Calculated properties

gaseous bis(acetylacetonato)palladium (Pd(acac)2), Pd atom (bonded to 4 O), single molecule in vacuum; PBEsol ΔSCF on r2SCAN+rVV10 geometries (remark: its lab check passed, but lacked some of these elements; less sure for a transition metal in a compound); core-level Pd 3d5/2 binding-energy shift (relative to Pd bonded to 8 C in gaseous PdCp(allyl)) -0.11 eV